Simulation summary

PtPdAgZn (Pmmm) was studied in PBEsol, where its bulk modulus B_0 equals 179 GPa.

Within MACE-MPA-0 (machine-learned potential), B2S3 (Cmc21) is found to have a bulk modulus B_0 of 73 GPa.

In the lab, CaSiO3 (Pm-3m) shows a bulk modulus of 232 GPa (cubic perovskite, extrapolated to zero pressure, with K' = 4.8, multiple-anvil P-V-T). davemaoite (calcium metasilicate) (Pm-3m) was studied in AFQMC, where its bulk modulus B_0 equals 242 GPa.

Within MACE-MPA-0 (machine-learned potential), CaHf2Pt3 (P4/mmm) is found to have a bulk modulus B_0 of 110 GPa.

Within MACE-MPA-0 (machine-learned potential), Ru5Ni (P-6m2) is found to have a bulk modulus B_0 of 304 GPa.

Cu4Hg2SiGeS8 (Pm) was studied in PET-OMAD-S (machine-learned potential), where its bulk modulus B_0 equals 78 GPa.

Mn3Pb (P63/mmc) was studied in PBEsol, where its bulk modulus B_0 equals 133 GPa.

Within LDA+U, LiAg3TiSe4 (P-43m) is found to have a bulk modulus B_0 of 39 GPa.

Within PET-MAD-S 1.6 (machine-learned potential), K2GeBr4 (C2/m) is found to have a bulk modulus B_0 of 17 GPa.

HfNbN2 (P63/mmc) was studied in PBEsol, where its bulk modulus B_0 equals 305 GPa.

Ti2Fe3S4 (Cm) was studied in PET-OMat-S (machine-learned potential), where its bulk modulus B_0 equals 71 GPa.

Within PBEsol, Sr5Te3SSe (Cm) is found to have a bulk modulus B_0 of 40 GPa.